Compound  Symmetry  Theory  Remark  Logarithmic derivative of the magnetic moment with respect to volume  Incompressibility K [GPa]
Co5FeNi2  I4/mmm, No. 139  r2SCAN  -  0.58  202
CrMn3Sc2  C2, No. 5  r2SCAN  -  0.88  62.8
Co5IrW2  Amm2, No. 38  r2SCAN  -  3.35  257
CoCuLa2O6  P21/c, No. 14  r2SCAN+U  -  0.22  167
Ba3Ge4Sr3  Amm2, No. 38  r2SCAN  -  0.24  30.0
Ga3SnSr4  Pmm2, No. 25  r2SCAN  -  -0.50  33.3
CaGe2MnPd  I-4m2, No. 119  r2SCAN  -  0.49  85.5
CoNi6W  Fmmm, No. 69  r2SCAN  -  1.83  237
Mn3Ni12Ta  P4/mmm, No. 123  r2SCAN  -  0.75  197
Fe2Ni8Rh  C2/m, No. 12  r2SCAN  -  0.55  214
Si4Tb2Ti3  P41212, No. 92  r2SCAN  4f moments left out  4.56  117
MnNbS4  C2/m, No. 12  r2SCAN+rVV10  -  0.55  32.6
La11O36V12  P1, No. 1  r2SCAN+U  -  0.29  175
MnFe2  C2/m  r2SCAN  -  0.86  117
Co3Ni2  R-3m, No. 166  r2SCAN  -  0.45  225
Nb3Co6Si2  Im-3m  r2SCAN  -  6.96  211